We ran LAK on ordered Ba0.5Sr0.5Y2O4 (F-43m, cubic) and found that its atomic volume is 17.6 Å3/atom.